DFT results

- single Ir adatom on Si(100)-(2×1):H (1 H per Si dimer atom), including reactive configurations with the surface: DFT (PBEsol) (remark: the same calculation in r2SCAN+rVV10 missed its lab check; it reacts with the surface, and a lower structure may well be missing) binding energy against the free atom (positive if bound) 6.72 eV